2H-AlN, silicon-gallium pair (Si_Al–Ga_Al), C1 geometry, q = +1 by r2SCAN meta-GGA → average Si–N bond length over 4 bonds to the defect Si 1.776 Å, net integrated spin magnetization 0 Bohr magnetons